Crystal & Space group & Functional & Result \\
\hline
BaSr$_{3}$Ga$_{2}$Nb$_{2}$O$_{12}$ (011) & Ibam & r²SCAN & surface energy 1.32 J/m² \\
Hf$_{3}$CuC$_{2}$ & P6$_{3}$/mmc & r²SCAN & bulk modulus 169 GPa \\
CsMgH$_{3}$ & Pmmn & r2SCAN+rVV10 & density 3.15 g/cm³; energy above competing phases -4 meV/atom; cohesive energy 2.28 eV/atom \\
HfSe$_{2}$I$_{2}$ & C2/m & r2SCAN+rVV10 & density 6.07 g/cm³; energy above competing phases 18 meV/atom; cohesive energy 3.96 eV/atom \\